The Al(Si)-O(i) associate in 4H-SiC (P6_3mc, hexagonal) (in its lowest form at each charge) was studied in DFT (r2SCAN) (remark: not checked against measurements), where its relaxation volume for q = +1, EF at the VBM equals 12.7 Å³, its trace of the relaxation volume tensor for q = +1, EF at the CBM equals 13.1 Å³, its strain derivative of the defect formation energy, dE_f/dε, for biaxial tension in the (001) plane, q = +1, EF at the VBM equals -323 meV/%, its lowest slope of formation energy vs. tensile strain among defect orientations, uniaxial stress along [100], charge +1, Fermi level at the valence band maximum equals -146 meV/% and its maximum strain derivative of the defect formation energy over orientations, uniaxial tension along [100], charge state +1, Fermi level at the VBM equals -95 meV/%.
Si on As's site next to Sn on Ga's site in zinc-blende GaAs (F-43m) (in its lowest form at each charge) was studied in DD-r²SCAN, where its Ω_rel at q = 0 equals 9.7 Å³, its strain derivative of the formation energy in charge state 0 under tensile biaxial strain in the (001) plane equals -52 meV/%, its minimum ∂E_form/∂ε over orientations, uniaxial tension along [110] with lateral relaxation, charge state 0 equals -26 meV/% and its dE_f/dε for uniaxial stress ∥ [110] (ε > 0 in tension, q = 0, max. over orientations) equals -25 meV/%.
Within hybrid DFT (HSE06), the Au(Si)-Si(i) associate in Si (in its lowest form at each charge) is found to have a relaxation volume for q = -1, EF at the VBM of 14.7 Å³, a trace of the relaxation volume tensor for q = -1, EF at the CBM of 17.5 Å³, a strain derivative of the defect formation energy, dE_f/dε, for biaxial tension in the (001) plane, q = -1, EF at the VBM of -113 meV/%, a lowest slope of formation energy vs. tensile strain among defect orientations, uniaxial stress along [110], charge -1, Fermi level at the valence band maximum of -92 meV/% and a maximum strain derivative of the defect formation energy over orientations, uniaxial tension along [110], charge state -1, Fermi level at the VBM of -14 meV/%.
The Li(Al)-Li(Al) associate in AlN (in its lowest form at each charge) was studied in hybrid DFT (HSE06) (remark: the pair may not be bound; not checked against measurements), where its relaxation volume for q = -2, EF at the VBM equals 7.8 Å³, its trace of the relaxation volume tensor for q = -2, EF at the CBM equals -6.2 Å³, its strain derivative of the defect formation energy, dE_f/dε, for biaxial tension in the (001) plane, q = -2, EF at the VBM equals -407 meV/%, its lowest slope of formation energy vs. tensile strain among defect orientations, uniaxial stress along [100], charge -2, Fermi level at the valence band maximum equals -165 meV/% and its maximum strain derivative of the defect formation energy over orientations, uniaxial tension along [100], charge state -2, Fermi level at the VBM equals -134 meV/%.
Within DFT (r2SCAN), the Ca(Hf)-N(O) associate in monoclinic HfO2 (in its lowest form at each charge) (remark: not checked against measurements) is found to have a relaxation volume for q = +1, EF at the VBM of 10.7 Å³ and a trace of the relaxation volume tensor for q = +1, EF at the CBM of 11.6 Å³.
The As(B)-Be(B) associate in cubic BAs (F-43m, cubic) (in its lowest form at each charge) was studied in hybrid DFT (HSE06) (remark: not checked against measurements), where its relaxation volume for q = -1, EF at the VBM equals 22.9 Å³, its trace of the relaxation volume tensor for q = -1, EF at the CBM equals 23.9 Å³, its minimum dE_f/dε over defect orientations for biaxial tensile strain in the (001) plane, q = -1, EF at the VBM equals -326 meV/%, its max. slope of formation energy vs. (001) biaxial tensile strain across orientational variants of the defect, q = -1, EF = VBM equals -298 meV/%, its lowest slope of formation energy vs. tensile strain among defect orientations, uniaxial stress along [110], charge -1, Fermi level at the valence band maximum equals -188 meV/% and its maximum strain derivative of the defect formation energy over orientations, uniaxial tension along [110], charge state -1, Fermi level at the VBM equals -116 meV/%.
The Hf(Al)-Sr(La) associate in rhombohedral perovskite LaAlO3 (in its lowest form at each charge) was studied in hybrid DFT (HSE06) (remark: rough, as the host's stress is far from linear; not checked against measurements), where its Ω_rel at q = 0 equals 15.7 Å³, its strain derivative of the formation energy in charge state 0 under tensile biaxial strain in the (001) plane equals -306 meV/%, its minimum ∂E_form/∂ε over orientations, uniaxial tension along [100] with lateral relaxation, charge state 0 equals -74 meV/% and its dE_f/dε for uniaxial stress ∥ [100] (ε > 0 in tension, q = 0, max. over orientations) equals -58 meV/%.
The Ag(Zn)-F(O) associate in ZnO (in its lowest form at each charge) was studied in DFT (r2SCAN) (remark: not checked against measurements), where its Ω_rel at q = 0 equals 10.4 Å³, its strain derivative of the formation energy in charge state 0 under tensile biaxial strain in the (001) plane equals -94 meV/%, its minimum ∂E_form/∂ε over orientations, uniaxial tension along [100] with lateral relaxation, charge state 0 equals -26 meV/% and its dE_f/dε for uniaxial stress ∥ [100] (ε > 0 in tension, q = 0, max. over orientations) equals -24 meV/%.
Within hybrid DFT (HSE06), the C(O)-Ge(Zr) associate in monoclinic ZrO2 (P2_1/c, monoclinic) (in its lowest form at each charge) (remark: not checked against measurements) is found to have a relaxation volume for q = -2, EF at the VBM of 6.0 Å³, a trace of the relaxation volume tensor for q = -2, EF at the CBM of 7.1 Å³, a strain derivative of the defect formation energy, dE_f/dε, for biaxial tension in the (001) plane, q = -2, EF at the VBM of -124 meV/% and a slope of defect formation energy vs. tensile strain, uniaxial stress along [100], charge -2, Fermi level at the valence band edge of -154 meV/%.
An As(Se) center in ZnSe (in its lowest form at each charge) was studied in hybrid DFT (HSE06) (remark: not checked against measurements), where its Ω_rel at q = 0 equals 2.2 Å³, its strain derivative of the formation energy in charge state 0 under tensile biaxial strain in the (001) plane equals -7 meV/%, its minimum ∂E_form/∂ε over orientations, uniaxial tension along [110] with lateral relaxation, charge state 0 equals -17 meV/% and its dE_f/dε for uniaxial stress ∥ [110] (ε > 0 in tension, q = 0, max. over orientations) equals 9 meV/%.
The C(Al)-Hf(Al) associate in α-Al2O3 (R-3c, rhombohedral) (in its lowest form at each charge) was studied in DD-r²SCAN (remark: not checked against measurements), where its relaxation volume for q = +2, EF at the VBM equals 12.9 Å³, its trace of the relaxation volume tensor for q = +2, EF at the CBM equals 28.9 Å³, its strain derivative of the defect formation energy, dE_f/dε, for biaxial tension in the (001) plane, q = +2, EF at the VBM equals -104 meV/% and its slope of defect formation energy vs. tensile strain, uniaxial stress along [100], charge +2, Fermi level at the valence band edge equals -37 meV/%.
Within DD-r²SCAN, Zr on Y's site next to a vacancy of O in cubic Y2O3 (Ia-3) (in its lowest form at each charge) (remark: not checked against measurements) is found to have a relaxation volume for q = +1, EF at the VBM of -5.6 Å³, a trace of the relaxation volume tensor for q = +1, EF at the CBM of -1.0 Å³, a minimum dE_f/dε over defect orientations for biaxial tensile strain in the (001) plane, q = +1, EF at the VBM of 51 meV/%, a max. slope of formation energy vs. (001) biaxial tensile strain across orientational variants of the defect, q = +1, EF = VBM of 60 meV/%, a lowest slope of formation energy vs. tensile strain among defect orientations, uniaxial stress along [110], charge +1, Fermi level at the valence band maximum of 2 meV/% and a maximum strain derivative of the defect formation energy over orientations, uniaxial tension along [110], charge state +1, Fermi level at the VBM of 39 meV/%.
Within DFT (r2SCAN), the Cr(Nb)-V(Nb) associate in Nb (in the lowest form on its migration path) (remark: the same calculation in PBEsol missed its lab check) is found to have a relaxation volume of -12.0 Å³.
Within DD-r²SCAN, Ga on In's site next to interstitial F in bixbyite In2O3 (Ia-3) (in its lowest form at each charge) (remark: not checked against measurements) is found to have an Ω_rel at q = 0 of -0.6 Å³.
Within DD-r²SCAN, the F(O)-Si(Hf) associate in zircon-type HfSiO4 (in its lowest form at each charge) (remark: not checked against measurements) is found to have a relaxation volume for q = -1, EF at the VBM of 8.6 Å³, a trace of the relaxation volume tensor for q = -1, EF at the CBM of 4.7 Å³, a strain derivative of the defect formation energy, dE_f/dε, for biaxial tension in the (001) plane, q = -1, EF at the VBM of -147 meV/%, a lowest slope of formation energy vs. tensile strain among defect orientations, uniaxial stress along [100], charge -1, Fermi level at the valence band maximum of -74 meV/% and a maximum strain derivative of the defect formation energy over orientations, uniaxial tension along [100], charge state -1, Fermi level at the VBM of -64 meV/%.
Within hybrid DFT (HSE06), the Zr(La)-O(i) associate in A-La2O3 (in its lowest form at each charge) (remark: not checked against measurements) is found to have a relaxation volume for q = +2, EF at the VBM of 6.9 Å³ and a trace of the relaxation volume tensor for q = +2, EF at the CBM of 8.6 Å³.
Within hybrid DFT (HSE06), a Fe(Sn) center in rutile SnO2 (P4_2/mnm, tetragonal) (in its lowest form at each charge) (remark: not checked against measurements) is found to have a relaxation volume for q = +1, EF at the VBM of -9.6 Å³ and a trace of the relaxation volume tensor for q = +1, EF at the CBM of -0.8 Å³.
O trapped at a vacancy of Ta in Ta5N6 (P63/mcm) (the lowest of the inequivalent Ta sites, O next to 2 Ta and 4 N) was studied in DFT (r2SCAN) (remark: the real crystal is probably full of vacancies, unlike this ideal one; rough, from a coarse k-mesh), where its relaxation volume equals 6.8 Å³.
The F(O)-Zr(Sc) associate in bixbyite Sc2O3 (in its lowest form at each charge) was studied in hybrid DFT (HSE06) (remark: not checked against measurements), where its relaxation volume for q = +1, EF at the VBM equals 5.1 Å³ and its trace of the relaxation volume tensor for q = +1, EF at the CBM equals 6.4 Å³.
Within DD-r²SCAN, a S(Zn) center in sphalerite (ZnS) (in its lowest form at each charge) (remark: not checked against measurements) is found to have a relaxation volume for q = +1, EF at the VBM of 15.5 Å³, a trace of the relaxation volume tensor for q = +1, EF at the CBM of 25.4 Å³, a minimum dE_f/dε over defect orientations for biaxial tensile strain in the (001) plane, q = +1, EF at the VBM of -87 meV/%, a max. slope of formation energy vs. (001) biaxial tensile strain across orientational variants of the defect, q = +1, EF = VBM of -11 meV/%, a lowest slope of formation energy vs. tensile strain among defect orientations, uniaxial stress along [110], charge +1, Fermi level at the valence band maximum of -49 meV/% and a maximum strain derivative of the defect formation energy over orientations, uniaxial tension along [110], charge state +1, Fermi level at the VBM of 37 meV/%.
Within hybrid DFT (HSE06), the Sn(Ga)-V(Ga) associate in GaN (in its lowest form at each charge) (remark: not checked against measurements) is found to have an Ω_rel at q = 0 of 8.5 Å³, a strain derivative of the formation energy in charge state 0 under tensile biaxial strain in the (001) plane of -180 meV/%, a minimum ∂E_form/∂ε over orientations, uniaxial tension along [100] with lateral relaxation, charge state 0 of -64 meV/% and a dE_f/dε for uniaxial stress ∥ [100] (ε > 0 in tension, q = 0, max. over orientations) of -56 meV/%.
Within hybrid DFT (HSE06), the N(O)-Zr(Ga) associate in monoclinic Ga2O3 (in its lowest form at each charge) (remark: the pair may not be bound; not checked against measurements) is found to have a relaxation volume for q = +1, EF at the VBM of 10.4 Å³ and a trace of the relaxation volume tensor for q = +1, EF at the CBM of 17.9 Å³.
Within DFT (r2SCAN), a Tc(In) center in InP (in its lowest form at each charge) is found to have a relaxation volume for q = +2, EF at the VBM of -7.7 Å³, a trace of the relaxation volume tensor for q = +2, EF at the CBM of 19.7 Å³, a strain derivative of the defect formation energy, dE_f/dε, for biaxial tension in the (001) plane, q = +2, EF at the VBM of 30 meV/% and a slope of defect formation energy vs. tensile strain, uniaxial stress along [110], charge +2, Fermi level at the valence band edge of 15 meV/%.
F trapped at a vacancy of C in WC (P-6m2) (F next to 6 W and 8 C) was studied in DFT (r2SCAN) (remark: rough, from a coarse k-mesh), where its relaxation volume equals 2.6 Å³.